First-principles data

crystal & space group & method & remark & formation energy per atom [eV per atom] \\
\hline
Te4As3PS2 & Cm & r2SCAN-L & doubtful: it includes the strain energy of another functional's geometry & 0.03 \\
Cd3SeTe2 & P-3m1 & rev-vdW-DF2 & - & -0.33 \\
CoMoRu$_2$ & Pmm2 & DFT (LDA) & doubtful: it includes the strain energy of another functional's geometry & -0.02 \\
Cd$_3$Fe$_4$Ge & P4/mmm & TM & doubtful: it includes the strain energy of another functional's geometry & 0.25 \\
Y5ScAl2O2 & Amm2 & DFT-r2SCAN & doubtful: it includes the strain energy of another functional's geometry & -1.49 \\
Hf$_2$Se$_6$Ti & C2/m & MS-PBEl & doubtful: it includes the strain energy of another functional's geometry & -1.25 \\
Ge$_2$Si$_4$Ti$_2$W & C2/m & DFT-r2SCAN & - & -0.24 \\
AlMn$_3$V$_2$ & Cmmm & MS-B86bl & doubtful: it includes the strain energy of another functional's geometry & -0.30 \\